## trigonal LaIrCoO$_{6}$ (P312)
GAM results
energy of formation: -1.22 eV/atom

## AuBSe2 (I-42d)
PET-OMat-S (machine-learned potential) results
energy of formation: 0.07 eV/atom

## Sn4Ge2S3Te3 (P3m1)
DFT-LDA results
remark: doubtful: it includes the strain energy of another functional's geometry
energy of formation: -0.28 eV/atom

## cubic CoNiAs (F$\bar{4}$3m)
PET-OMat-S (machine-learned potential) results
energy of formation: -0.17 eV/atom

## AuIn2 (I4/mcm)
DFT-LDA results
remark: doubtful: it includes the strain energy of another functional's geometry
energy of formation: -0.17 eV/atom
experimental value: AuIn2 (Fm-3m): formation enthalpy -18 kcal/mol (298.15 K)

## orthorhombic Mn$_{4}$Fe$_{3}$Ni (Fmmm)
TM results
remark: doubtful: it includes the strain energy of another functional's geometry
energy of formation: 0.12 eV/atom

## trigonal Mo$_{3}$Ir$_{2}$NiSi$_{3}$ (P3m1)
RPA@r2SCAN results
energy of formation: 0.10 eV/atom

## MgCr5Se8 (F-43m)
r2SCAN meta-GGA results
energy of formation: -0.90 eV/atom